Calculated properties

When Mn1 Nb3 O24 P6 (P1) is calculated with r²SCAN+U, the nearest neighbours (P–O) is 1.48 Å, the nearest neighbours (Mn–O) is 1.90 Å and the nearest neighbours (Nb–O) is 1.93 Å. We ran DFT (r2SCAN) on Al1 Mg11 Y1 (C2/m) and found that its nearest neighbours (Mg–Al) is 2.89 Å, its nearest neighbours (Mg–Mg) is 2.89 Å and its nearest neighbours (Y–Mg) is 3.56 Å. When Ag1 F5 Tl1 (Immm) is calculated with DFT (r2SCAN), the nearest neighbours (Ag–F) is 2.01 Å and the nearest neighbours (Tl–F) is 2.11 Å. When B1 Co1 Fe3 Y1 (P6/mmm) is calculated with DFT (r2SCAN), the nearest neighbours (Fe–B) is 2.12 Å, the nearest neighbours (Fe–Co) is 2.47 Å, the nearest neighbours (Y–B) is 2.94 Å and the nearest neighbours (Y–Co) is 2.94 Å. We ran DFT (r2SCAN) on Ca1 Pd8 Sc3 (R3m) and found that its nearest neighbours (Pd–Pd) is 2.62 Å, its nearest neighbours (Sc–Pd) is 3.02 Å and its nearest neighbours (Ca–Pd) is 3.11 Å. When EuWF6 (C2/m) is calculated with r²SCAN+U, the nearest neighbours (W–F) is 1.99 Å and the nearest neighbours (Eu–F) is 2.32 Å. When La2 N1 S1 (R-3m) is calculated with DFT (r2SCAN), the nearest neighbours (La–N) is 2.66 Å and the nearest neighbours (La–S) is 2.95 Å. We ran r²SCAN+rVV10 on Au1 Ce1 I5 (C2/c) and found that its nearest neighbours (Au–I) is 2.67 Å and its nearest neighbours (Ce–I) is 2.93 Å. When SrCuGaF6 (C2) is calculated with DFT (r2SCAN), the nearest neighbours (Ga–F) is 1.88 Å, the nearest neighbours (Cu–F) is 2.00 Å and the nearest neighbours (Sr–F) is 2.43 Å. When Cl6 Ge2 Li1 Rb1 (C2/c) is calculated with r²SCAN+rVV10, the nearest neighbours (Ge–Cl) is 2.31 Å, the nearest neighbours (Li–Cl) is 2.40 Å and the nearest neighbours (Rb–Cl) is 3.29 Å. When Co1 Pd3 Zn4 (P4/mmm) is calculated with DFT (r2SCAN), the nearest neighbours (Co–Zn) is 2.54 Å and the nearest neighbours (Pd–Zn) is 2.63 Å. We ran DFT (r2SCAN) on Y3RuGa3Ge2 (P-62m) and found that its nearest neighbours (Ru–Ga) is 2.64 Å, its nearest neighbours (Ga–Ge) is 2.77 Å and its nearest neighbours (Y–Ru) is 2.88 Å. We ran r²SCAN+rVV10 on Ba3 I8 Rb2 (C2/m) and found that its nearest neighbours (Ba–I) is 3.39 Å and its nearest neighbours (Rb–I) is 3.64 Å. We ran r²SCAN+rVV10 on Ba2Ta2S7 (C2/m) and found that its nearest neighbours (Ta–S) is 2.23 Å and its nearest neighbours (Ba–S) is 3.13 Å. When Br5 Ce1 Pu1 (P2_1/m) is calculated with r²SCAN+rVV10, the nearest neighbours (Ce–Br) is 2.95 Å and the nearest neighbours (Pu–Br) is 3.01 Å. When Al2 As3 Cs3 (P2_1/m) is calculated with r²SCAN+rVV10, the nearest neighbours (Al–As) is 2.45 Å and the nearest neighbours (Cs–As) is 3.50 Å.